First-principles data

When BaScAgTeSe2 (Cmc21) is calculated with r²SCAN, the static dielectric constant ε0 is 21.6.
We ran r²SCAN on InGaZnO4 (R3m) and found that its static dielectric constant ε0 is 10.6.
We ran r²SCAN on CdBe5S5Se (P3m1) and found that its static dielectric constant ε0 is 7.9.
We ran r²SCAN on K3Cu3P2 (R-3m) and found that its static dielectric constant ε0 is 10.9.
We ran GGA-PBEsol on Ba2Sn3PbO6 (P1) and found that its static dielectric constant ε0 is 15.3.
When Ba2PtH4 (I4/mmm) is calculated with BLYP+D3(BJ)-ATM, the static dielectric constant ε0 is 14.1.
We ran GGA-PBEsol on Na2Mg2PSb (P4mm) (remark: doubtful) and found that its static dielectric constant ε0 is 19.1.
We ran GGA-PBEsol on Na2CsNbO4 (I-42m) (-1% biaxial strain in the (001) plane) and found that its static dielectric constant ε0 is 6.7.
We ran GGA-PBEsol on Ag3NbSe2Te2 (Cmm2) and found that its static dielectric constant ε0 is 7.5.
We ran GGA-PBEsol on La4O4BrClI2 (I4mm) (remark: doubtful: it relaxed to a cell whose proportions differ from the given one's by over 8%) and found that its static dielectric constant ε0 is 14.4.
We ran r²SCAN on Ba2La2O2Se3 (C2/m) and found that its static dielectric constant ε0 is 15.1.
We ran GGA-PBEsol on InGa3Al2N6 (Cm) and found that its static dielectric constant ε0 is 10.4.
We ran r²SCAN on Y2ScInN4 (Cmmm) (-1.2% biaxial strain in the (001) plane) (remark: doubtful) and found that its static dielectric constant ε0 is 78.0.
When unstrained BaB2SnO6 (R-3) is measured, the static permittivity is 8.5 (low-temperature cofired ceramic). We ran GGA-PBEsol on dolomite-type BaB2SnO6 (-0.5% biaxial strain in the (0001) plane) and found that its static dielectric constant ε0 is 10.9.
When Ga2SiSe (I-42d) is calculated with r²SCAN, the static dielectric constant ε0 is 14.3.
When MgCdSe2 (P-4m2) is calculated with GGA-PBEsol, the static dielectric constant ε0 is 8.9.
We ran r²SCAN+D3(BJ) on Zn2SnSiN4 (I-4) (+2% biaxial strain in the (001) plane) and found that its static dielectric constant ε0 is 10.8.
Experimentally, LaScO3 (Pnma) has a static permittivity of 30 (298 K). When orthorhombic perovskite LaScO3 is calculated with r²SCAN, the static dielectric constant ε0 is 29.9.
When LaScF6 (Fm-3m) is calculated with GGA-PBEsol, the static dielectric constant ε0 is 7.6.
We ran GGA-PBEsol on CaTlInBr2Cl2 (Cm) and found that its static dielectric constant ε0 is 15.6.
When Ga2SeTe2 (Imm2) (+3% biaxial strain in the (001) plane) is calculated with r²SCAN, the static dielectric constant ε0 is 11.7.
In the lab, unstrained KNbO3 (Amm2) shows a static permittivity of 1000 (single crystal, component paired with r42). We ran GGA-PBEsol on rhombohedral KNbO3 (R3m) (-0.75% uniaxial strain along [1-100]) and found that its static dielectric constant ε0 is 175.5.
When unstrained BeO (P63mc) is measured, the static permittivity is 6.7 (at 1 GHz). We ran r²SCAN on wurtzite BeO (P63mc) (+2.25% shear strain between [1-100] and [11-20]) and found that its static dielectric constant ε0 is 7.0.
When unstrained CsNO3 (phase not stated) is measured, the static permittivity is 8.3 (single crystal, along c, 298 K, at 500 kHz). When CsNO3 (Pmmn) (-1% biaxial strain in the (100) plane) is calculated with r²SCAN, the static dielectric constant ε0 is 5.5.